{"compound": "vacancy-compensated Yb-doped Pca2₁ HfO2, Yb on 12.5% of cation sites and vacancies on 3.12% of O sites", "system": "fully relaxed, single Hf28Yb4O62 SQS", "method": "DFT (LDA)", "remark": "not checked against measurements", "lattice constant a [Å]": 5.179, "lattice constant b [Å]": 5.008, "lattice constant c [Å]": 5.051}
{"compound": "Al-doped ZnO (P63mc, 2.78% of Zn sites substituted, 1.2×10²¹ cm⁻³)", "system": "neutral dopants in a periodic supercell, undoped r2SCAN lattice parameters, without SOC", "method": "LAK on r2SCAN geometries", "remark": "not checked against measurements", "Fermi level above the conduction band edge (undoped host with as many electrons in rigid bands) [eV]": 1.181, "density of states at the Fermi level (undoped host with as many electrons in rigid bands) [per eV per cm³]": 2e+21}
{"compound": "the gas-phase dissociative ionization e⁻ + BH3(AsH3) → BH3⁺ + AsH3 + 2 e⁻", "method": "B2GP-PLYP-D3(BJ)//ωB97X-D3(BJ)", "remark": "not checked against measurements", "thermochemical threshold energy at 0 K [eV]": 12.46}
{"compound": "C", "space_group": "Fd-3m", "system": "O on C's site, charge -1, 1 unpaired electron, no free-carrier scattering, 1e20 defects/cm³", "method": "PBEsol (partly with r2SCAN force constants) + T-matrix and Boltzmann transport", "remark": "the same calculation in r2SCAN missed its lab check on dopants that give free carriers; leaves out scattering by the defect's spin or reorientation; rough, as its spin state depends on the k-points", "lattice thermal conductivity at 300 K (with only the defect's mass change) [W/(m K)]": 1990, "lattice thermal conductivity at 300 K (with only the defect's force-constant change) [W/(m K)]": 687}
{"compound": "H-terminated Si(100)-(2×1), one H per surface dimer atom", "system": "reaction SiH3Me → SiH2Me* + H* (opening one of the surface's Si-Si bonds; SiH3Me = methylsilane), 1.18 nm² supercell", "method": "rev-vdW-DF2//r2SCAN+rVV10", "remark": "r2SCAN+rVV10 missed its lab check on barriers", "activation barrier (from the adsorbed state) [eV]": 2.15, "transition-state energy (relative to the separated reactants) [eV]": 1.90}
{"compound": "oxygen-deficient Al-doped rutile TiO2 (2 Ti-site Al and 1 O vacancy in 16 f.u.)", "system": "lowest arrangement found, (001) film at +1% biaxial strain, space group Fmm2, the ideal rutile cell's axes a ≤ b", "method": "DFT (LDA)", "remark": "not checked against measurements; the rutile cell can't hold a distortion that may lower it; functionals disagree on whether it's polar; the cell is polar, so this may be a frozen ferroelectric's response; undoped rutile TiO2 comes out much too soft; includes local shifts around the defects", "ionic polarization from formal charges [μC/cm²]": 8.0}
{"compound": "β-Si3N4(0001) terminated with 6.0 NH2 and 6.0 NH groups per nm²", "system": "reaction N-BCl2* + N2H4 → N-BCl(NHNH2)* + HCl (co-reactant's ligand exchange; following N-H* + BCl3 → N-BCl2* + HCl; the grafted B is bonded to one NH of the surface), 1.50 nm² surface cell", "method": "transition-state theory on rev-vdW-DF2//r2SCAN+rVV10", "remark": "r2SCAN+rVV10 missed its lab check on barriers; the products lie above the transition state", "log10 of the rate constant of crossing the barrier in s⁻¹ (from the adsorbed state, 400 °C)": 9.1}
{"compound": "chlorine incorporated in place of oxygen in an amorphous In-Zn-O network (In-to-Zn ratio of 2 to 1)", "system": "O site with original O–In bond lengths of 2.10, 2.18, 2.26 and 2.26 Å, EF at the CBM, referenced to ½Cl2 and ½O2", "method": "DFT-r2SCAN", "remark": "a learned potential made the glass; not checked against measurements; one site in one model", "formation energy (charge +1) [eV]": 0.52}
{"compound": "freestanding (210)-oriented antipolar Pbca ZrO2 thin film with a thickness of 3 cation layers", "system": "Miller indices referred to a 10.1 × 5.3 × 5.1 Å cell, clean surface", "method": "LDA on r2SCAN+rVV10 geometries", "remark": "not checked against measurements; it may have no barrier to the lower form; only metastable", "surface energy (mean of both faces) [J/m2]": 2.0, "energy relative to the bulk monoclinic (P21/c) phase [meV per cation]": 1530.5, "magnitude of the difference between its faces' vacuum levels [eV]": 0.23}
{"compound": "aqueous-phase acidic Si–F hydrolysis with H3O⁺ in a Si(SiH3)3–F cluster representing silicon after halogen etching", "system": "no further explicit waters, etchant at 1 mol/L, direct path with no adduct", "method": "ωB97M-V/C-PCM//B3LYP-D4", "remark": "this method missed its lab check; with so few waters the separated reactants lie too high, so the etchant seems too reactive", "Gibbs energy of the reactant complex relative to the separated reactants (25 °C) [kJ/mol]": 18.0, "Gibbs energy of the transition state relative to the separated reactants (Si-O forms, Si-F breaks and H transfer, 25 °C) [kJ/mol]": 162.6, "Gibbs energy of the product complex relative to the separated reactants (25 °C) [kJ/mol]": 52.7}
{"compound": "wet-etch reaction in which HF in water breaks the Si-Si bond of silicon modeled as a Si(SiH3)3-SiH3 cluster", "system": "3 added explicit waters, c(etchant) = 1 mol/L, direct no-adduct path instead of the lowest path located", "method": "ωB97M-V/C-PCM//B3LYP-D4", "remark": "this method missed its lab check", "Gibbs energy barrier at 25 °C (largest rise from the reactants or any minimum reached first) [kJ/mol]": 163.1}
{"compound": "Cu", "space_group": "Fm-3m", "system": "Cl-N pair (Cl on Cu's site and interstitial N), 108-site supercell, 2.69 Å apart, sharing no host neighbours, N beside 5 Cu", "method": "DFT-r2SCAN", "remark": "not checked against measurements", "binding energy (positive if they attract) [eV]": 0.069}
{"compound": "Al(CH3)2* + TaF5* -> Al(CH3)2F* + TaF4* on Al-terminated Al3Ta (110)", "method": "harmonic transition-state theory on r2SCAN+rVV10//rev-vdW-DF2", "remark": "the same calculation in rev-vdW-DF2 missed its lab check on barriers", "log10 of the forward rate constant in s⁻¹ (200 °C, per site at unit coverages)": 12.6, "log10 of the forward rate constant in s⁻¹ (300 °C, per site at unit coverages)": 12.5, "log10 of the forward rate constant in s⁻¹ (400 °C, per site at unit coverages)": 12.5, "log10 of the backward rate constant in s⁻¹ (300 °C, per site at unit coverages)": 5.6}
{"compound": "O-deficient, Al-doped monoclinic HfO2 (P21/c), 6.25% of cation sites holding Al and 1.56% of O sites empty for charge neutrality", "system": "film constrained in plane to the (111) net of the polar phase, biaxially strained by -1%, own lowest-energy orientation, alloy modeled by one Hf30Al2O63 SQS", "method": "HSE06 on r2SCAN+rVV10 geometries", "remark": "not checked against measurements; the monoclinic phase is strongly distorted", "energy relative to the polar Pca21 film [meV per formula unit]": -29.0}
{"compound": "single He atom on a freestanding 1H-WS2 monolayer with one S vacancy in the top surface", "system": "at the penetration transition state", "method": "r2SCAN+rVV10", "harmonic wavenumber of the guest with the sheet held still (highest mode) [cm-1]": 1014, "harmonic wavenumber of the guest with the sheet held still (2nd highest mode) [cm-1]": 903}
{"compound": "the gas-phase dissociative electron attachment e⁻ + Si(iPr)F2 → Si(iPr)F⁻ + F", "method": "ωB97M-V//ωB97X-D3(BJ)", "remark": "not checked against measurements", "thermochemical threshold energy at 0 K [eV]": 4.65}
{"compound": "gaseous V(OiPr)2", "system": "name: diisopropoxovanadium", "method": "ωB97X-D3(BJ)", "V-O distance (center to ligand) [Å]": 1.781, "O-V-O angle [degrees]": 175}
{"compound": "4H-SiC", "space_group": "P63mc", "system": "P on Si's site next to interstitial H, 4H polytype, charge +1, spin 1/2, on the hexagonal site of Si, about C3v symmetry, nucleus: Si with 4 C at 1.87 to 1.92 Å, 3.15 Å from the atom with the most spin, mean of 6 alike", "method": "DFT-HSE06", "remark": "this charge is never the stable one; the isotropic part lacks core polarization", "principal ²⁹Si hyperfine value (smallest in size) [MHz]": -6.26, "principal ²⁹Si hyperfine value (middle in size) [MHz]": -6.67, "principal ²⁹Si hyperfine value (largest in size) [MHz]": -10.9}
{"compound": "trisilylamine adsorbed on Ir(111), with a quarter layer of O in fcc hollows (2×2)", "system": "coverage 0.98 per nm², intact", "method": "r2SCAN+rVV10", "remark": "not checked against measurements; at best metastable, as a reacted form is lower in r2SCAN+rVV10", "adsorption energy (negative if bound) [eV]": -0.83}
{"compound": "tin-doped HfO2, antipolar orthorhombic phase (Pbca), dopant concentration 3.12% of cation sites", "system": "fully relaxed, single Hf31SnO64 SQS", "method": "DFT-PBEsol", "remark": "not checked against measurements", "energy relative to the polar Pca21 phase [meV per formula unit]": -16.1}
{"compound": "Me3Al on the unpassivated InP(110) surface", "system": "non-dissociative adsorption, θ = 0.68 nm⁻²", "method": "HSE06-D3//r2SCAN+rVV10", "remark": "the same calculation in r2SCAN+rVV10 missed its lab check; counts from the monomer, though the vapour can be largely dimers", "adsorption energy (negative if bound) [eV]": -1.58}
{"compound": "gaseous ZrCl4(AsH3)", "system": "name: (arsine)tetrachlorozirconium", "method": "ωB97X-D3(BJ)", "zero-point energy [eV]": 0.819}
{"compound": "Ta(N(CH3)2)4 adsorbed on N-terminated ε-TaN(10-11)", "method": "rev-vdW-DF2", "net Bader charge on the adsorbate [e]": -0.23, "work function change on adsorption (one adsorbate per 1.96 nm²) [eV]": -0.75, "highest harmonic wavenumber of the adsorbate [cm-1]": 3092}
{"compound": "a single Cu adatom on Ru(0001) with Sb in a quarter of its top layer", "method": "DFT-PBEsol", "remark": "the added element's arrangement is assumed", "distance to the nearest Ru atom (at its lowest site) [Å]": 2.51, "height above the clean surface's outermost atom (at its lowest site) [Å]": 1.53, "Bader charge (at its lowest site) [e]": 0.03, "magnitude of its Hirshfeld spin moment (at its lowest site) [μB]": 0.00}
{"compound": "O interstitial in amorphous In-Ga-Zn-O (In:Ga:Zn = 2:1:3)", "system": "at a site where it rests at charge 0 as a peroxide ion, with O bonded to Zn at 1.95 Å, Zn at 1.97 Å, Zn at 2.43 Å, and O bonded to Zn at 1.95 Å, In at 2.22 Å, Fermi level at the conduction band minimum, against ½O2", "method": "DFT-HSE06", "remark": "a learned potential made the glass; not checked against measurements, and a related check on crystals missed; a single hole may be bound too weakly; one site in one model; a lower form of another sort isn't counted", "formation energy (charge -1) [eV]": 0.88}
{"compound": "OH-terminated amorphous Ta2O5 (4.7 OH nm⁻²)", "system": "reaction [C2H3O2]* + HfCl4 → Cl* + [C2H3O2]HfCl3* at a full inhibitor layer of acetic acid (bound by AcOH + OH* → C2H3O2* + H2O; 3.9 per nm²), less one molecule per cell,, lateral cell area 1.27 nm², under 10 Pa of gas", "method": "transition-state theory on HSE06-D3(BJ)//r2SCAN+rVV10", "remark": "not checked against measurements; from a constrained structure, not a true saddle; in the adsorbed product the ligand only bridges to the surface; one patch of a glass that a learned potential made; the product can fall back, so it assumes a further step that takes 1 s; the slab has a lower form; with estimated vibrations", "log10 of the net rate per site in s⁻¹, ignoring competing reactions (150 °C)": -0.1, "log10 of the net rate per site in s⁻¹, ignoring competing reactions (250 °C)": -0.1, "log10 of the net rate per site in s⁻¹, ignoring competing reactions (350 °C)": -0.1}
{"compound": "OH-terminated amorphous HfO2 (6.7 OH nm⁻²)", "system": "reaction C4H12NOSi* + H* → C4H13NOSi at a full inhibitor layer of bis(dimethylamino)dimethylsilane (bound by SiMe2(NMe2)2 + H* → SiC4H12N* + C2H7N; 1.7 per nm²), 1.19 nm² supercell", "method": "transition-state theory on r2SCAN+rVV10", "remark": "this method missed its lab check on layers' densities and losses; one patch of a glass that a learned potential made", "log10 of the net rate per site in s⁻¹, ignoring competing reactions (150 °C)": -11.4, "log10 of the net rate per site in s⁻¹, ignoring competing reactions (250 °C)": -5.6, "log10 of the net rate per site in s⁻¹, ignoring competing reactions (350 °C)": -1.7, "log10 of the net rate per site in s⁻¹, ignoring competing reactions (450 °C)": 1.2}
{"compound": "OH-terminated amorphous SiO2 (4.1 OH nm⁻²)", "system": "butyltrihydroxysilane adsorbed, 1.45 nm² supercell", "method": "r2SCAN+rVV10", "remark": "one patch of a glass that a learned potential made; the slab has a lower form", "shortest distance from the molecule's O to the surface's H [Å]": 1.68, "shortest distance from the molecule's H to the surface's O [Å]": 1.81, "net Bader charge of the adsorbed molecule [e]": 0.05}
{"compound": "adsorbate-free Si0.75Ge0.25(001)-(2×1) with its in-plane lattice constrained to that of Si (−1.0%)", "system": "reaction PH3(g) → PH2* + H* (dissociative adsorption) at the two atoms of one dimer (bare Ge and bare Ge), 2.36 nm² surface cell", "method": "rev-vdW-DF2//r2SCAN+rVV10", "remark": "r2SCAN+rVV10 missed its lab check on barriers; one random arrangement of the alloy; the adsorbed state is at another site", "activation barrier (from the adsorbed state) [eV]": 1.13}
{"compound": "amorphous Ga-Zn-O with Ga:Zn = 1:5", "system": "60 Zn atoms, defect-free, melt-quenched sample 1", "method": "DFT-r2SCAN", "remark": "not checked against measurements; a learned potential made the glass", "mean initial-state Zn 1s binding-energy shift (of the 3 bonded to 3 O, relative to the mean of all) [eV]": 0.65, "mean initial-state Zn 1s binding-energy shift (of the 54 bonded to 4 O, relative to the mean of all) [eV]": -0.04, "mean initial-state Zn 1s binding-energy shift (of the 3 bonded to 5 O, relative to the mean of all) [eV]": 0.01}
{"compound": "Ti(CH3NCH2)(N(CH3)2)Cl2 adsorbed on Si/Ti-terminated C54-TiSi2(131) (axes a < b < c)", "method": "rev-vdW-DF2", "net Bader charge on the adsorbate [e]": -1.19, "work function change on adsorption (one adsorbate per 1.11 nm²) [eV]": 0.27, "highest harmonic wavenumber of the adsorbate [cm-1]": 3038}
{"compound": "AlN(0001) with 75% of the surface Al atoms terminated by NH2 and 25% by NH3, after replacement of 3.0 NH2/nm² with Cl", "system": "reaction NH2(surface) + HCl(g) → Cl(surface) + NH3(g), 1.00 nm² surface cell", "method": "RPBE//r2SCAN+rVV10", "remark": "not checked against measurements; the polar slab has an unscreened field", "mean reaction energy (from zero up to this coverage) [eV]": -0.94, "mean reaction energy (from 1.0 per nm² up to this coverage) [eV]": -0.87}